{"formula": "orthorhombic InCs2Sb", "sg": "#38", "xc": "r2SCAN", "hole effective mass (harmonic mean over directions) [m_0]": 1.069}
{"formula": "chalcopyrite ZnGeSb2", "sg": "I-42d", "case": "-1.5% biaxial strain in the (001) plane", "xc": "r2SCAN", "calculated minimum direct energy gap [eV]": 0.200}
{"formula": "rhombohedral ZnHg2Mg2S5", "sg": "#160", "case": "under biaxial strain of -2.25% in the (11-20) plane", "xc": "PBEsol+U", "calculated minimum direct energy gap [eV]": 0.494}
{"formula": "orthorhombic NiZnO2", "sg": "#47", "xc": "N12", "conduction-band effective mass [m_0]": 1.13}
{"formula": "orthorhombic Zn3CdTe3S", "sg": "#38", "xc": "PET-MAD-S 1.6 (machine-learned potential)", "volume [Å³/atom]": 27.7}
{"formula": "cubic PbCs2Br6", "sg": "#225", "xc": "PBEsol", "remark": "without LO-TO splitting", "maximum zone-center phonon frequency (no LO-TO splitting) [cm-1]": 167}
{"formula": "tetragonal Al4Ru5Ta", "sg": "#123", "xc": "PBEsol", "volume [Å³/atom]": 13.7}
{"formula": "tetragonal AuAg2", "sg": "#139", "xc": "PET-OMat-S (machine-learned potential)", "min. optical phonon freq. at Γ (imag. as negative) [cm-1]": 74.32}
{"formula": "tetragonal Ga4NP2Sb", "sg": "#115", "xc": "LDA", "formation energy from the elements [eV per atom]": -0.21}
{"formula": "cubic RhVSb", "sg": "#216", "case": "external pressure of 5 GPa", "xc": "PBEsol", "volume [Å³/atom]": 17.5}
{"formula": "trigonal Ir9Ti2Hf", "sg": "#164", "xc": "HSE06", "remark": "doubtful: it includes the strain energy of another functional's geometry", "excess enthalpy over a mechanical mixture of Pm-3m TiIr3 and Pm-3m HfIr3 [meV atom⁻¹]": 10.86}
{"formula": "AlScGe2O7", "sg": "C2", "xc": "MACE-MPA-0+D3(BJ) (machine-learned potential)", "remark": "without LO-TO splitting", "maximum zone-center phonon frequency (no LO-TO splitting) [cm-1]": 888}
{"formula": "Cu4TiTe4", "sg": "I-42m", "xc": "AM05", "conduction-band effective mass [m_0]": 1.01}
{"formula": "tetragonal Ga4CuAg", "sg": "#123", "xc": "MACE-MPA-0 (machine-learned potential)", "elastic stiffness c44 [GPa]": 21.15, "Poisson's ratio (Voigt–Reuss–Hill average)": 0.382, "longitudinal wave velocity of the polycrystalline aggregate [km s⁻¹]": 3.476, "transverse elastic wave velocity in the polycrystal [km s⁻¹]": 1.518, "elastic Debye temperature θD [K]": 193.4}
{"formula": "LaRhGa", "sg": "Amm2", "xc": "r²SCAN+SOC", "volume [Å³/atom]": 22.6}
{"formula": "orthorhombic Ni3ZnSr2Si4N2", "sg": "#21", "xc": "PET-OMat-S (machine-learned potential)", "volume [Å³/atom]": 15.3}